Calculated properties

According to r2SCAN+rVV10, anatase TiO2 with 1 Lu for Ti and 1 F for O in 16 formula units (lowest arrangement found, stress-free, space group Pm) (remark: not checked against measurements) has a smallest unit cell dimension of 3.783 Å, a middle lattice parameter of 3.797 Å, a longest lattice parameter of 9.693 Å, a V/f.u. of 34.80 Å³ and a largest displacement magnitude u_max from ideal positions of 0.46 Å.